Simulation summary

formula, case, theory, remark, result
a-SiO2 slab with 4.1 surface OH per nm², "reaction [C2H3O2]* + AlMe3 → Me* + [C2H3O2]AlMe2 (AlMe3 = trimethylaluminium) at a full inhibitor layer of acetic acid (bound by AcOH + OH* → C2H3O2* + H2O; 3.4 per nm²), less one molecule per cell,, supercell area 1.45 nm², p_gas = 10 Pa", transition-state theory on rev-vdW-DF2//r²SCAN+rVV10, "not checked against measurements; from a constrained structure, not a true saddle; one patch of a glass that a learned potential made; the slab has a lower form; with estimated vibrations", "log10 of the site-normalized net reaction rate in s⁻¹ at 150 °C, with competing channels neglected -3.4; log10 of the site-normalized net reaction rate in s⁻¹ at 250 °C, with competing channels neglected -3.0; log10 of the site-normalized net reaction rate in s⁻¹ at 350 °C, with competing channels neglected -2.7"
a-HfO2 slab with 6.7 surface OH per nm², "reaction O-H* + Hf(MeCp)2Me(OMe) → O-Hf(MeCp)2Me* + MeOH (Hf(MeCp)2Me(OMe) = methoxo(methyl)bis(methylcyclopentadienyl)hafnium) at a full inhibitor layer of acetylacetone (enol) (bound by Hacac + OH* → C5H7O2* + H2O; 3.3 per nm²), less one molecule per cell,, supercell area 1.19 nm², p_gas = 10 Pa", transition-state theory on r²SCAN+rVV10, "not checked against measurements; a spectator ligand has slipped on or left its metal; a surface atom is drawn up, over an unknown barrier; one patch of a glass that a learned potential made; with estimated vibrations", "log10 of the site-normalized net reaction rate in s⁻¹ at 150 °C, with competing channels neglected -21.5; log10 of the site-normalized net reaction rate in s⁻¹ at 250 °C, with competing channels neglected -18.1; log10 of the site-normalized net reaction rate in s⁻¹ at 350 °C, with competing channels neglected -15.9"
bare Cu(111) slab, "reaction BuNH2 → C4H10N* + H* (by N-H scission; BuNH2 = butylamine), supercell area 0.88 nm², p_gas = 10 Pa", transition-state theory on r²SCAN+rVV10, this method missed its lab check on sticking probabilities; assumes that the H is carried off, "log10 of the site-normalized net reaction rate in s⁻¹ at 150 °C, with competing channels neglected -3.7; log10 of the site-normalized net reaction rate in s⁻¹ at 250 °C, with competing channels neglected -2.4; log10 of the site-normalized net reaction rate in s⁻¹ at 350 °C, with competing channels neglected -1.9; log10 of the site-normalized net reaction rate in s⁻¹ at 450 °C, with competing channels neglected -1.6"
bare Mo(110) slab, "reaction MoO2Cl2 → MoO2Cl* + Cl* at a full inhibitor layer of benzaldehyde (bound by benzaldehyde → C7H5O* + ½ H2; 2.0 per nm²), less one molecule per cell,, supercell area 1.54 nm², p_gas = 10 Pa", transition-state theory on rev-vdW-DF2//r²SCAN+rVV10, not checked against measurements; an upper limit; with estimated vibrations, "log10 of the site-normalized net reaction rate in s⁻¹ at 250 °C, with competing channels neglected 4.2; log10 of the site-normalized net reaction rate in s⁻¹ at 400 °C, with competing channels neglected 4.2; log10 of the site-normalized net reaction rate in s⁻¹ at 550 °C, with competing channels neglected 4.1"
bare W(110) slab, "reaction HfCp(NMe2)3 → Hf(C5H5)(NMe2)2* + NMe2* (HfCp(NMe2)3 = (cyclopentadienyl)tris(dimethylamido)hafnium) at a full inhibitor layer of pyrrole (bound by pyrrole → C4H4N* + ½ H2; 4.7 per nm²), supercell area 1.48 nm², p_gas = 10 Pa", transition-state theory on rev-vdW-DF2//r²SCAN+rVV10, "not checked against measurements; a structure isn't fully relaxed; from a constrained structure, not a true saddle; the final products' energy is unknown; with estimated vibrations", "log10 of the site-normalized net reaction rate in s⁻¹ at 150 °C, with competing channels neglected -60.1; log10 of the site-normalized net reaction rate in s⁻¹ at 250 °C, with competing channels neglected -50.0; log10 of the site-normalized net reaction rate in s⁻¹ at 350 °C, with competing channels neglected -43.1"
"β-Si3N4(0001) with 6.0 OH and 6.0 NH per nm², carrying the product of O-H* + Ru(tmm)(CO)3 → O-Ru(CO)3(tmm·H)*", "reaction Ru(CO)3(tmm·H)* + H2 → Ru(CO)2(tmm·H)(H2)* + CO, supercell area 1.50 nm², p_gas = 10 Pa", transition-state theory on rev-vdW-DF2//r²SCAN+rVV10, not checked against measurements; a lower path may exist; the ligand could probably leave far faster unaided; the slab has a lower form, "log10 of the site-normalized net reaction rate in s⁻¹ at 150 °C, with competing channels neglected -7.9; log10 of the site-normalized net reaction rate in s⁻¹ at 250 °C, with competing channels neglected -5.3; log10 of the site-normalized net reaction rate in s⁻¹ at 350 °C, with competing channels neglected -3.5; log10 of the site-normalized net reaction rate in s⁻¹ at 450 °C, with competing channels neglected -2.2"
bare Ru(0001) slab, "reaction Ru(tmm)(CO)3 → Ru(tmm)(CO)3* (between the inhibitors; Ru(tmm)(CO)3 = tricarbonyl(trimethylenemethane)ruthenium) at a full inhibitor layer of (dimethylamino)trimethylsilane (bound by SiMe3(NMe2) → SiC5H14N* + ½ H2; 1.9 per nm²), supercell area 1.57 nm², p_gas = 10 Pa", transition-state theory on optB88-vdW//r²SCAN+rVV10, "not checked against measurements; from a constrained structure, not a true saddle; the inhibitors move aside, over an unknown barrier; the top may be a constrained point on the way into the layer; with estimated vibrations", "log10 of the site-normalized net reaction rate in s⁻¹ at 150 °C, with competing channels neglected -11.6; log10 of the site-normalized net reaction rate in s⁻¹ at 250 °C, with competing channels neglected -9.7; log10 of the site-normalized net reaction rate in s⁻¹ at 350 °C, with competing channels neglected -8.4"
bare amorphous Al2O3 surface, "reaction O-[C4H12NSi]* + HfCl4 → O-HfCl3* + [C4H12NSi]Cl* at a full inhibitor layer of (dimethylamino)trimethylsilane (bound by SiMe3(NMe2) → SiC4H12N* + CH3*; 0.9 per nm²), supercell area 1.11 nm², p_gas = 10 Pa", transition-state theory on rev-vdW-DF2//r²SCAN+rVV10, "not checked against measurements; from a constrained structure, not a true saddle; one patch of a glass that a learned potential made; the product can fall back, so it assumes a further step that takes 1 s; with estimated vibrations", "log10 of the site-normalized net reaction rate in s⁻¹ at 150 °C, with competing channels neglected -15.6; log10 of the site-normalized net reaction rate in s⁻¹ at 250 °C, with competing channels neglected -10.2; log10 of the site-normalized net reaction rate in s⁻¹ at 350 °C, with competing channels neglected -7.7"
a-Ta2O5 slab with 4.7 surface OH per nm², "reaction O-H* + HfCp2Cl2 → O-Hf(C5H5)Cl2* + CpH (HfCp2Cl2 = dichlorobis(cyclopentadienyl)hafnium), supercell area 1.27 nm², p_gas = 10 Pa", transition-state theory on ωB97M-V//r²SCAN+rVV10, r2SCAN+rVV10 missed its lab check on sticking probabilities; one patch of a glass that a learned potential made; the slab has a lower form; with estimated vibrations, "log10 of the site-normalized net reaction rate in s⁻¹ at 150 °C, with competing channels neglected -4.7; log10 of the site-normalized net reaction rate in s⁻¹ at 250 °C, with competing channels neglected -1.8; log10 of the site-normalized net reaction rate in s⁻¹ at 350 °C, with competing channels neglected -1.6; log10 of the site-normalized net reaction rate in s⁻¹ at 450 °C, with competing channels neglected -1.7"
bare TiN(100) surface, "reaction Ru(C6H6)(chd) → Ru(chd)* + C6H6* (Ru(C6H6)(chd) = (benzene)(1,3-cyclohexadiene)ruthenium) at a full inhibitor layer of bis(dimethylamino)dimethylsilane (bound by SiMe2(NMe2)2 → SiC4H12N* + C2H6N*; 1.1 per nm²), less one molecule per cell,, supercell area 1.78 nm², p_gas = 10 Pa", transition-state theory on r²SCAN+rVV10, "not checked against measurements; a by-product's leaving isn't counted; from a constrained structure, not a true saddle; with estimated vibrations", "log10 of the site-normalized net reaction rate in s⁻¹ at 150 °C, with competing channels neglected 3.2; log10 of the site-normalized net reaction rate in s⁻¹ at 250 °C, with competing channels neglected 2.4; log10 of the site-normalized net reaction rate in s⁻¹ at 350 °C, with competing channels neglected 1.6"